Simulation summary

Q: What does LDA give for Co6HfZrTiSi6 in Fmm2 (remark: doubtful: it includes the strain energy of another functional's geometry)?
A: The Co6HfZr2Si6–Co6HfTi2Si6 mixing energy (Fmmm endmembers as reference) is 2.005 meV per atom.